Simulation summary

At the PBEsol level, ZrHfO4 (space group P21/m) shows a mean Hf-site bond distance (CN = 5) of 2.083 Å.
According to PBE, Pb2HfTiO6 (space group Pmm2) (remark: doubtful) has a mean Hf-site bond distance (CN = 5) of 2.058 Å.